compound, symmetry, case, theory, result
Bi3S4Cl, No. 12, -, r2SCAN meta-GGA, mass density 5.37 g/cm3; decomposition energy (negative if stable) 19 meV atom⁻¹; atomization energy per atom 3.02 eV per atom
ordered GeSe0.5S0.5, No. 11, -, r²SCAN+D4, mass density 4.70 g/cm3; decomposition energy (negative if stable) 23 meV atom⁻¹
GaAl3Te6, P1, -, r²SCAN+rVV10, mass density 4.79 g/cm3; decomposition energy (negative if stable) 10 meV atom⁻¹; atomization energy per atom 3.41 eV per atom
Tc7Ni, No. 59, no spin, r2SCAN meta-GGA, mass density 11.27 g/cm3; DOS at the Fermi level 0.788 per eV per atom
Zn4SbPI2, I-42m, -, r²SCAN+rVV10, mass density 5.02 g/cm3; decomposition energy (negative if stable) 40 meV atom⁻¹; atomization energy per atom 2.30 eV per atom
Cs3VSe4, No. 62, -, r2SCAN meta-GGA, mass density 4.12 g/cm3; decomposition energy (negative if stable) -71 meV atom⁻¹; atomization energy per atom 3.43 eV per atom
ordered Hf0.5Zr0.5Os, No. 225, -, r2SCAN meta-GGA, mass density 15.60 g/cm3; decomposition energy (negative if stable) 2 meV atom⁻¹; atomization energy per atom 7.77 eV per atom; DOS at the Fermi level 0.14 per eV per atom
Ti6PtPb, Pm-3, -, GGA-PBEsol, mass density 8.65 g/cm3; decomposition energy (negative if stable) 7 meV atom⁻¹; DOS at the Fermi level 1.16 per eV per atom
Ga6GeAs4Se5, No. 44, -, r2SCAN meta-GGA, mass density 5.14 g/cm3; decomposition energy (negative if stable) 22 meV atom⁻¹; atomization energy per atom 3.32 eV per atom
IrGeP, Pmn21, -, r2SCAN meta-GGA, mass density 10.29 g/cm3; atomization energy per atom 5.33 eV per atom
TiRuTe, No. 216, -, r2SCAN meta-GGA, mass density 8.08 g/cm3; atomization energy per atom 5.10 eV per atom
CoMn5S4, No. 25, -, r2SCAN meta-GGA, mass density 4.02 g/cm3; decomposition energy (negative if stable) 132 meV atom⁻¹; atomization energy per atom 4.07 eV per atom; DOS at the Fermi level 0.13 per eV per atom